First-principles data

Zr2SiN4 (Cc, No. 9)
functional: PBE
mean distance from the Zr site to its 4 nearest neighbours: 2.156 Å

ZrSiC2 (Pm, No. 6)
functional: r²SCAN
mean distance from the Zr site to its 4 nearest neighbours: 2.225 Å